First-principles data

compound	system	functional	remark	contribution of layer 6 from the bottom to the valence band maximum [%]	E_CBM(0.53 Γ→K) − E_vac (top side) [eV]	layer 1 contribution to the CBM (layers counted from the bottom) [%]	layer 2 contribution to the CBM (layers counted from the bottom) [%]	layer 3 contribution to the CBM (layers counted from the bottom) [%]	layer 4 contribution to the CBM (layers counted from the bottom) [%]
a 6-layer stack of WS2 in AbA CaC AbA CaC AbA BcB stacking	sites lettered from the bottom, anions in capitals	rev-vdW-DF2 with spin-orbit coupling	not checked against measurements	7	-4.495	7	23	24	31